With MACE-MPA-0 (machine-learned potential), we obtain for NaCl-type PuSb(001) (15.4 Å thick film) a specific surface energy of 0.61 J/m^2.